Computed values

Y4AgCd (P4/mmm) / DFT-HSE06 (remark: doubtful: it includes the strain energy of another functional's geometry) / energy of formation: -0.21 eV/atom
intermetallic HfIrGa₅ (P4/mmm) / DFT-PBEsol / lowest optical phonon at the zone centre (negative if imaginary): 77.99 cm⁻¹ / resistivity from phonons at 300 K (in the basal plane): 23.23 μΩ cm / resistivity from phonons at 300 K (along c): 57.00 μΩ cm / electron-phonon coupling constant λ: 0.777 / electrons' mean free path at 300 K: 4.443 nm
Mg2BiPO6 (Cmcm) / DFT-r2SCAN / energy of formation: -2.49 eV/atom
Ag₂InGaSe₂Te₂ (C2) / DFT-r2SCAN / energy of formation: -0.43 eV/atom
hexagonal diamond silicon, +1.5% biaxial strain in the (10-10) plane / DFT-r2SCAN / energy relative to the unstrained cell: 6.323 meV/atom / mean in-plane stress, positive in tension: 3.287 GPa
intermetallic PdPt₅Ag₂ (Immm), +0.8% uniaxial strain along [001] / DFT-r2SCAN / volume: 15.6 Å³/atom
Mg₂Pb₃S₅ (magnesium lead sulfide) (R3̄m) / PBEsol0 / volume: 22.2 Å³/atom
intermetallic CaLaRhPt (Amm2) / DFT (LDA) / calculated band gap: 0.00 eV